Simulation summary

Q: What does r2SCAN+rVV10 give for an inhibitor layer of butanethiol (bound by BuSH → C4H9S* + H*, opening a bond of the surface) on amorphous SiO2 after drying, with exposed, strained Si and a free OH coverage of 1.4 per nm² (1.45 nm² supercell) (remark: this method missed its lab check on layers' densities and losses; one more molecule would fit; one patch of a glass that a learned potential made; sensitive to the site; the slab has a lower form)?
A: The saturation density of molecules, until sites are exhausted or further molecules bind over 1.3 eV more weakly than the first is 0.7 molecules per nm².

Q: What does transition-state theory on r2SCAN-D4//PBE0-D3(BJ) give for the gas-phase reaction P(NEtMe)3 + H2O → P(NEtMe)2(OH) + HNEtMe (remark: not checked against measurements; the barrier from the reactants' complex may be much higher)?
A: The base-10 logarithm of the per-molecule reaction rate in s⁻¹ at 200 °C and p(co-reactant) = 100 Pa is -11.4, the base-10 logarithm of the per-molecule reaction rate in s⁻¹ at 300 °C and p(co-reactant) = 100 Pa is -9.1 and the base-10 logarithm of the per-molecule reaction rate in s⁻¹ at 400 °C and p(co-reactant) = 100 Pa is -7.5.

Q: What does optB88-vdW//r2SCAN+rVV10 give for the reaction Hf(NMe2)4 → C8H23HfN4* + H* (by C-H scission; Hf(NMe2)4 = tetrakis(dimethylamido)hafnium) at a full inhibitor layer of butanal (bound by butanal → C4H7O* + ½ H2; 4.0 per nm²), less one molecule per cell, on clean W(110) surface (1.48 nm² supercell) (remark: not checked against measurements)?
A: The ETS relative to the separated reactants is -0.38 eV, the energy barrier with respect to the adsorbed state is 0.92 eV, the ΔE‡ shift of the TS level by the inhibitor (inhibited − uninhibited, best site on each) is 2.54 eV and the ΔE, separated reactants → adsorbed products is -1.24 eV.

Q: What does r2SCAN on r2SCAN+rVV10 geometries give for a surface Hf atom (bonded to 6 O, and to Cl of the adsorbate; 1.1 Å below the adsorbate-free surface's top heavy atom) beside reacted TiCl4 (split into Cl3Ti (on Hf and O) and Cl (on Hf)) on bare monoclinic HfO2(001) (coverage 0.95 per nm²) (remark: the surface is metastable, as it has a lower form; other products may be lower)?
A: The ground-state partial charge on Hf from Bader analysis is 2.62 e and the Bader charge of Hf with the core hole (hole charge included) is 2.75 e.

Task: estimate the one-shot HSE06 on r2SCAN+rVV10 orbitals and geometries result for a substrate-free ultrathin film of anatase-type TiO2 (parent space group I41/amd, (100) orientation, 4 cation layers) (clean slab) (remark: not checked against measurements; the k-mesh can miss a band edge).
Answer: VBM depth below the mean vacuum level of the two faces 8.20 eV

Q: What does RPBE + Boltzmann transport give for Rh2Si (Pnma) (remark: the same calculation in r2SCAN missed its lab check; the mean free path is too short for Boltzmann transport to be reliable)?
A: The ρa(373 K), phonon-limited is 80.0 μΩ-cm, the ρph along the b axis at 373 K is 88.7 μΩ-cm, the ρph along the c axis at 373 K is 56.1 μΩ-cm and the ρph,avg at 373 K (average over directions) is 72.1 μΩ-cm.

Task: estimate the r2SCAN-D4//ωB97X-D3(BJ) result for the protonolysis reaction TiI4(g) + N2H4(g) → Ti(NH2NH)I3(g) + HI(g) (remark: the same calculation in ωB97M-V missed its lab check on transition metals' reaction enthalpies).
Answer: ΔrH(298 K) -7.5 kJ/mol

Q: What does PBE0-D3(BJ)/SMD//B3LYP-D4 give for the aqueous cleavage of the Si-O bond of C6H18O3Si3 (SMILES C[Si]1(C)O[Si](C)(C)[O:2][Si:1](C)(C)O1, between its mapped atoms) by OH⁻ (associative attack at 1 molar etchant, with 3 more water molecules included explicitly) (remark: this method missed its lab check)?
A: The Gibbs free energy of the reactant complex relative to the separated reactants at 25 °C is 42.2 kJ/mol, the ΔG‡(TS1) vs. separated reactants (Si–O formation, 25 °C) is 71.9 kJ/mol, the ΔG of the adduct intermediate with respect to the separate reactants at 25 °C is 63.8 kJ/mol, the Gibbs free energy change ΔG on going from the separated reactants to the second TS (Si–O scission) at 25 °C is 74.0 kJ/mol and the Gibbs free energy change from the separated reactants to the product complex at 25 °C is 0.6 kJ/mol.

Task: estimate the HSE06 on r2SCAN geometries result for an O atom (bonded to 1 Ga and 2 Zn; 3.80 Å from the defect) at an O vacancy holding two H (charge +2; as one H on metal and a hydroxyl; the missing O was bonded to 1 In, 1 Ga and 2 Zn; nearest metals Ga at 1.8 Å, Zn at 2.1 Å, In at 2.3 Å, Zn at 2.5 Å and Zn at 3.3 Å) in amorphous phase of InGaZnO4 (270 K/ps quench) (remark: such values missed their lab check; a learned potential made the glass).
Answer: C_Q(¹⁷O) 4.46 MHz

Task: estimate the r2SCAN-D4//ωB97X-D3(BJ) result for the gas-phase dissociative electron attachment e⁻ + BMe2(NEt2) → BMe(NEt2)⁻ + CH3 (remark: not checked against measurements).
Answer: Eth (thermochemical, 0 K) 4.26 eV

Q: What does hybrid DFT (HSE06) give for an O vacancy (charge +1; the missing O was bonded to 3 Ga and 1 Zn; nearest metals Ga at 1.6 Å, Zn at 2.2 Å, Ga at 2.5 Å, Ga at 2.5 Å and Ga at 3.2 Å) in non-crystalline Ga-Zn oxide of metal composition Ga:Zn = 5:1 (remark: not checked against measurements; a learned potential made the glass)?
A: The excess energy over the mean of the next higher and next lower charge states (positive means never the ground state) is 0.18 eV.

Q: What does ωB97M-V/SMD//B3LYP-D4 with no outer waters give for aqueous [Ce(C6H4O2)(H2O)7]⁺ (tricapped trigonal prismatic, doublet, ligand bound by 2 phenolic O; ligand, in any protonation state: catecholate)?
A: The intrinsic atomic orbital partial charge on cerium is 1.39 e, the intrinsic atomic orbital charge on the catecholate ligand is -1.26 e, the average intrinsic atomic orbital (IAO) charge per coordinated water molecule is 0.12 e, the net atomic charge of the most positive H from IAO population analysis is 0.426 e and the atomic spin population of cerium is 1.01.